First-principles data

Calculations on rhombohedral Ga2 In1 Rh1 Sc4 in R3̄m with MACE-MPA-0 (machine-learned potential) yield a Hill-averaged shear modulus GH of 32.39 GPa, a VRH-averaged elastic modulus E of 84.86 GPa, a C11 of 125.9 GPa, a C12 of 55.98 GPa, a C13 of 42.37 GPa and a C33 of 137.1 GPa.
Calculations on orthorhombic ordered K₀.₅Na₁.₅O in Imma with MACE-MPA-0 (machine-learned potential) yield a Hill-averaged shear modulus GH of 15.61 GPa, a VRH-averaged elastic modulus E of 39.94 GPa, a frequency of the highest optical mode at Γ in the computed cell of 344.1 cm-1, a ΔH_mix relative to K₂O (P42/mnm) and Na₂O (P42/mnm) of 19.64 meV/atom, a Poisson's ratio νH in the Hill approximation of 0.279 and a longitudinal wave velocity of the polycrystalline aggregate of 5.031 km/s.
With PBEsol, we obtain for triclinic Ag1 Cu1 K2 Mg2 Se4 in P1̄ a Hill-averaged shear modulus GH of 5.99 GPa, a VRH-averaged elastic modulus E of 16.24 GPa, a frequency of the highest optical mode at Γ in the computed cell of 335.0 cm-1, a Poisson's ratio νH in the Hill approximation of 0.354, a longitudinal wave velocity of the polycrystalline aggregate of 2.602 km/s and a polycrystalline shear wave velocity of 1.235 km/s.
Calculations on NaCu3ZrTeSeS2 in Cm with SevenNet-l3i5 (machine-learned potential) yield a Hill-averaged shear modulus GH of 16.84 GPa, a VRH-averaged elastic modulus E of 43.87 GPa, a frequency of the highest optical mode at Γ in the computed cell of 384.0 cm-1, a Poisson's ratio νH in the Hill approximation of 0.302, a longitudinal wave velocity of the polycrystalline aggregate of 3.568 km/s and a polycrystalline shear wave velocity of 1.899 km/s.
With SevenNet-0 (machine-learned potential), we obtain for La3Pd2Ag in R-3c a Hill-averaged shear modulus GH of 9.64 GPa, a VRH-averaged elastic modulus E of 27.40 GPa, a C11 of 68.82 GPa, a C12 of 51.34 GPa, a C13 of 52.52 GPa and a C33 of 71.01 GPa.
With PET-OMAD-S (machine-learned potential), we obtain for tetragonal Cs1 I4 Mg1 Rb1 in I4mm a Hill-averaged shear modulus GH of 4.06 GPa, a VRH-averaged elastic modulus E of 10.97 GPa, a frequency of the highest optical mode at Γ in the computed cell of 185.4 cm-1, a ΔH_mix relative to Cs₂MgI₄ (I4/mmm) and Rb₂MgI₄ (I4/mmm) of 0.644 meV/atom, a Poisson's ratio νH in the Hill approximation of 0.353 and a longitudinal wave velocity of the polycrystalline aggregate of 2.087 km/s.
Calculations on W2S3Se in R3m with rev-vdW-DF2 yield a Hill-averaged shear modulus GH of 40.13 GPa, a VRH-averaged elastic modulus E of 97.52 GPa and a Poisson's ratio νH in the Hill approximation of 0.215.
With PET-OMAD-S (machine-learned potential), we obtain for orthorhombic Ca4 N2 Pd1 in Cmcm a Hill-averaged shear modulus GH of 32.39 GPa, a VRH-averaged elastic modulus E of 83.20 GPa and a Poisson's ratio νH in the Hill approximation of 0.284.
With PET-OMAD-S+D3(BJ) (machine-learned potential), we obtain for Bi5SbS3Te6 in Cm a Hill-averaged shear modulus GH of 18.70 GPa, a VRH-averaged elastic modulus E of 48.90 GPa and a Poisson's ratio νH in the Hill approximation of 0.307.
Calculations on HfIrRhSn in I-4m2 with HSE06 yield a Hill-averaged shear modulus GH of 95.33 GPa, a VRH-averaged elastic modulus E of 249.3 GPa, a C11 of 297.8 GPa, a C12 of 179.2 GPa, a C13 of 156.9 GPa and a C33 of 367.6 GPa.
Calculations on triclinic ordered In₃Te₂Se₀.₅S₁.₅ in P1 with PET-OMat-S (machine-learned potential) yield a Hill-averaged shear modulus GH of 17.52 GPa, a VRH-averaged elastic modulus E of 44.58 GPa, a frequency of the highest optical mode at Γ in the computed cell of 206.1 cm-1, a Poisson's ratio νH in the Hill approximation of 0.272, a longitudinal wave velocity of the polycrystalline aggregate of 3.100 km/s and a polycrystalline shear wave velocity of 1.735 km/s.
With SevenNet-0 (machine-learned potential), we obtain for rhombohedral Ca1 Mg1 O6 Sn2 in R3 a Hill-averaged shear modulus GH of 55.05 GPa, a VRH-averaged elastic modulus E of 143.9 GPa, a frequency of the highest optical mode at Γ in the computed cell of 586.5 cm-1, a ΔH_mix relative to CaSnO₃ (R3̄) and MgSnO₃ (R3̄) of 13.57 meV/atom, a Poisson's ratio νH in the Hill approximation of 0.307 and a longitudinal wave velocity of the polycrystalline aggregate of 6.178 km/s.
Calculations on tetragonal Au2 Hf2 In1 in P4₂/mnm with MACE-MPA-0 (machine-learned potential) yield a Hill-averaged shear modulus GH of 40.36 GPa, a VRH-averaged elastic modulus E of 110.0 GPa, a C11 of 169.3 GPa, a C12 of 104.2 GPa, a C13 of 114.2 GPa and a C33 of 200.0 GPa.
Calculations on V9Mo2 in C2/m with PET-OMat-S (machine-learned potential) yield a Hill-averaged shear modulus GH of 23.13 GPa, a VRH-averaged elastic modulus E of 66.54 GPa, a Poisson's ratio νH in the Hill approximation of 0.439, a longitudinal wave velocity of the polycrystalline aggregate of 5.466 km/s, a polycrystalline shear wave velocity of 1.805 km/s and a Debye characteristic temperature from elastic data of 254.8 K.
Calculations on BeZn2TeSe2 in Cm with HSE06 yield a Hill-averaged shear modulus GH of 32.34 GPa, a VRH-averaged elastic modulus E of 82.44 GPa, a ΔH_mix relative to BeZn₂Te₃ (P3m1) and BeZn₂Se₃ (P3m1) of 17.23 meV/atom, a Poisson's ratio νH in the Hill approximation of 0.275, a longitudinal wave velocity of the polycrystalline aggregate of 4.500 km/s and a polycrystalline shear wave velocity of 2.508 km/s.
With PBEsol, we obtain for cubic ordered NbCoSi₀.₂₅Ge₀.₇₅ in P4̄3m a Hill-averaged shear modulus GH of 108.1 GPa, a VRH-averaged elastic modulus E of 275.1 GPa, a frequency of the highest optical mode at Γ in the computed cell of 353.8 cm-1, a ΔH_mix relative to NbCoGe (F4̄3m) and NbCoSi (F4̄3m) of 0.222 meV/atom, a Poisson's ratio νH in the Hill approximation of 0.272 and a longitudinal wave velocity of the polycrystalline aggregate of 6.583 km/s.